* CoHfSi in Pnma, Bi substituting for Co, site fraction 1/8: r2SCAN unit-cell edge length a 6.457 Å, b-axis length 3.819 Å, unit cell dimension c 7.246 Å, ⟨d⟩ from the doped site to its 4 NNs 2.690 Å, per-atom volume change ΔV/V_0 4.731 %
* Rb3KZn2Pb2 in Pm: HSE06 unit-cell edge length a 7.011 Å, b-axis length 6.728 Å, unit cell dimension c 7.226 Å, ρ 4.291 g/cm^3, average nearest-neighbor distance 3.273 Å, conventional-cell β 107.4 degrees
* molybdic anhydride-II, Lu substituting for Mo, site fraction 1/8: r²SCAN+rVV10 unit-cell edge length a 3.936 Å, b-axis length 3.683 Å, unit cell dimension c 6.865 Å, ⟨d⟩ from the doped site to its 4 NNs 2.172 Å, per-atom volume change ΔV/V_0 -1.171 %
* SnS in P4/m, Te substituting for S (site 1 of 2), 1 in 16: rVV10 unit-cell edge length a 10.90 Å, unit cell dimension c 3.966 Å, ⟨d⟩ from the doped site to its 3 NNs 3.061 Å, per-atom volume change ΔV/V_0 1.857 %
* Sn6Fe6Sc in P6/mmm, Zn substituting for Sn (site 3 of 3), site fraction 1/18: PBEsol unit-cell edge length a 5.257 Å, unit cell dimension c 8.736 Å, ⟨d⟩ from the doped site to its 8 NNs 2.731 Å, per-atom volume change ΔV/V_0 -1.011 %
* Al3Au2Y in P6/mmm, Ge substituting for Al, site fraction 1/18: r2SCAN unit-cell edge length a 5.488 Å, unit cell dimension c 4.274 Å, ⟨d⟩ from the doped site to its 8 NNs 2.750 Å, per-atom volume change ΔV/V_0 0.229 %
* karelianite (divanadium trioxide), H substituting for O, x_H = 8.33%: r2SCAN unit-cell edge length a 5.003 Å, unit cell dimension c 13.93 Å, ⟨d⟩ from the doped site to its 4 NNs 2.052 Å, per-atom volume change ΔV/V_0 0.370 %
* Zn3CdSe2Te2 in P3m1, In substituting for Cd, site fraction 1/4: r2SCAN unit-cell edge length a 4.237 Å, unit cell dimension c 14.11 Å, ⟨d⟩ from the doped site to its 4 NNs 2.773 Å, per-atom volume change ΔV/V_0 1.025 %
* Al3Ga4Ba in P4/mmm, Zn substituting for Al (8-fold site), x_Zn = 16.7%: r2SCAN unit-cell edge length a 4.663 Å, unit cell dimension c 7.826 Å, ⟨d⟩ from the doped site to its 8 NNs 2.641 Å, per-atom volume change ΔV/V_0 -1.401 %
* La2Ni2Ga in C2/c, In substituting for Ga, 1 in 6: r2SCAN unit-cell edge length a 9.623 Å, b-axis length 5.575 Å, unit cell dimension c 8.030 Å, ⟨d⟩ from the doped site to its 4 NNs 2.783 Å, per-atom volume change ΔV/V_0 1.643 %
* Al5Cr2Hf in C2/m, Nb substituting for Hf, site fraction 1/4: r2SCAN unit-cell edge length a 5.646 Å, b-axis length 5.649 Å, unit cell dimension c 8.376 Å, ⟨d⟩ from the doped site to its 12 NNs 2.863 Å, per-atom volume change ΔV/V_0 4.283 %
* Zn8SeTe7 in Pmm2, Cu substituting for Zn (site 5 of 6), 1 in 16: r2SCAN unit-cell edge length a 4.250 Å, b-axis length 8.535 Å, unit cell dimension c 12.15 Å, ⟨d⟩ from the doped site to its 4 NNs 2.557 Å, per-atom volume change ΔV/V_0 -0.912 %